{"formula": "TiSiO4", "sg": "P-421m", "case": "(100) surface, 8.7 Å film", "xc": "SevenNet-0 (machine-learned potential)", "surface energy [J/m²]": 0.63}
{"formula": "Rh4TiMg3(11-20) slab", "sg": "R-3m, no. 166", "case": "slab thickness = 4.3 Å", "xc": "HSE06", "remark": "doubtful: it includes the strain energy of another functional's geometry", "surface energy [J/m²]": 1.76}
{"formula": "PdNbTa(100) slab", "sg": "P4/nmm, no. 129", "case": "slab thickness = 6.5 Å", "xc": "r2SCAN+SOC", "surface energy [J/m²]": 2.75}
{"formula": "Cu3Ag2(10-11) slab", "sg": "R-3m, no. 166", "case": "slab thickness = 4.7 Å", "xc": "EAM (force field)", "surface energy [J/m²]": 1.12}
{"formula": "MgAcReO6", "sg": "P312", "case": "(11-20) surface, 7.9 Å film", "xc": "HSEsol", "remark": "doubtful: it includes the strain energy of another functional's geometry", "surface energy [J/m²]": 0.96}
{"formula": "SrH2PbO2Br2(010) slab", "sg": "Cm, no. 8", "case": "slab thickness = 4.0 Å", "xc": "r²SCAN", "surface energy [J/m²]": 0.32}
{"formula": "SnTa8(100) slab", "sg": "I4/mmm, no. 139", "case": "slab thickness = 9.8 Å", "xc": "PET-MAD-S 1.6 (machine-learned potential)", "surface energy [J/m²]": 3.16}
{"formula": "Fe5Ta4Sc(101) slab", "sg": "P4/mmm, no. 123", "case": "slab thickness = 8.9 Å", "xc": "rev-vdW-DF2", "remark": "doubtful: it includes the strain energy of another functional's geometry", "surface energy [J/m²]": 3.12}
{"formula": "SnAuPt4(001) slab", "sg": "P21/m, no. 11", "case": "slab thickness = 6.9 Å", "xc": "HSE06", "remark": "doubtful: it includes the strain energy of another functional's geometry", "surface energy [J/m²]": 1.17}
{"formula": "Sc6TeO12(10-11) slab", "sg": "R-3, no. 148", "case": "slab thickness = 11.8 Å", "xc": "MACE-MPA-0+D3(BJ) (machine-learned potential)", "surface energy [J/m²]": 1.63}
{"formula": "AlTi4C2S(11-20) slab", "sg": "P-6m2, no. 187", "case": "slab thickness = 6.2 Å", "xc": "HISS", "remark": "doubtful: it includes the strain energy of another functional's geometry", "surface energy [J/m²]": 2.56}
{"formula": "MnTiF6", "sg": "Fm-3m", "case": "(001) surface, 4.0 Å film", "xc": "r²SCAN", "surface energy [J/m²]": 0.39}
{"formula": "MgK2GeS4(100) slab", "sg": "I-42m, no. 121", "case": "slab thickness = 3.8 Å", "xc": "PBEsol", "surface energy [J/m²]": 0.27}
{"formula": "NaCd2InS4", "sg": "I-42m", "case": "(100) surface, 15.1 Å film", "xc": "MS1", "remark": "doubtful: it includes the strain energy of another functional's geometry", "surface energy [J/m²]": 0.55}
{"formula": "AlRuVTa(110) slab", "sg": "F-43m, no. 216", "case": "slab thickness = 6.6 Å", "xc": "r²SCAN", "surface energy [J/m²]": 2.63}
{"formula": "CoIrGe2(110) slab", "sg": "Fm-3m, no. 225", "case": "slab thickness = 4.2 Å", "xc": "HSE06", "remark": "doubtful: it includes the strain energy of another functional's geometry", "surface energy [J/m²]": 0.89}
{"formula": "NbTi(100) slab", "sg": "P4/nmm, no. 129", "case": "slab thickness = 13.0 Å", "xc": "PET-OMat-S (machine-learned potential)", "surface energy [J/m²]": 1.76}
{"formula": "Ir2PtGe4", "sg": "C2/m", "case": "(001) surface, 11.3 Å film", "xc": "SOGGA", "remark": "doubtful: it includes the strain energy of another functional's geometry", "surface energy [J/m²]": 1.54}
{"formula": "TeO2(010) slab", "sg": "Fdd2, no. 43", "case": "slab thickness = 10.6 Å", "xc": "SevenNet-l3i5 (machine-learned potential)", "surface energy [J/m²]": 0.41}
{"formula": "BaPdP", "sg": "P63/mmc", "case": "(11-20) surface, 8.3 Å film", "xc": "HISS+SOC", "remark": "doubtful: it includes the strain energy of another functional's geometry", "surface energy [J/m²]": 0.86}
{"formula": "Zn6Zr2Sc(10-10) slab", "sg": "P6/mmm, no. 191", "case": "slab thickness = 6.4 Å", "xc": "PET-MAD-S 1.6 (machine-learned potential)", "surface energy [J/m²]": 1.77}
{"formula": "BaSn2Te3", "sg": "P-3m1", "case": "(10-10) surface, 15.9 Å film", "xc": "HSE06", "remark": "doubtful: it includes the strain energy of another functional's geometry", "surface energy [J/m²]": 0.30}
{"formula": "Cr3Pd2", "sg": "I4/mmm", "case": "(110) surface, 3.9 Å film", "xc": "LDA", "remark": "doubtful: it includes the strain energy of another functional's geometry", "surface energy [J/m²]": 2.42}
{"formula": "CuIrMg4(101) slab", "sg": "P4/mmm, no. 123", "case": "slab thickness = 9.1 Å", "xc": "HSE06", "remark": "doubtful: it includes the strain energy of another functional's geometry", "surface energy [J/m²]": 1.19}
{"formula": "Zr2ScMg(110) slab", "sg": "Pmm2, no. 25", "case": "slab thickness = 7.7 Å", "xc": "LDA", "remark": "doubtful: it includes the strain energy of another functional's geometry", "surface energy [J/m²]": 1.45}
{"formula": "ordered AlAs0.4Sb0.6(11-20) slab", "sg": "R3m, no. 160", "case": "slab thickness = 6.3 Å", "xc": "PBEsol", "surface energy [J/m²]": 0.67}
{"formula": "Ag6Pd7(10-11) slab", "sg": "R-3m, no. 166", "case": "slab thickness = 8.8 Å", "xc": "EAM (force field)", "surface energy [J/m²]": 1.17}
{"formula": "MgCu5", "sg": "C2/m", "case": "(100) surface, 11.6 Å film", "xc": "r2SCAN+rVV10", "surface energy [J/m²]": 2.04}
{"formula": "Sn2Al2La3(010) slab", "sg": "Immm, no. 71", "case": "slab thickness = 9.1 Å", "xc": "PBEsol", "surface energy [J/m²]": 1.19}
{"formula": "Zr5S2(001) slab", "sg": "C2/c, no. 15", "case": "slab thickness = 6.4 Å", "xc": "MACE-MPA-0 (machine-learned potential)", "surface energy [J/m²]": 1.35}
{"formula": "Pt4Rh3Ru2(100) slab", "sg": "C2/m, no. 12", "case": "slab thickness = 10.9 Å", "xc": "PBEsol", "surface energy [J/m²]": 3.12}
{"formula": "Rh3Y2Mg(10-10) slab", "sg": "P-3m1, no. 164", "case": "slab thickness = 12.1 Å", "xc": "HSE06", "remark": "doubtful: it includes the strain energy of another functional's geometry", "surface energy [J/m²]": 1.57}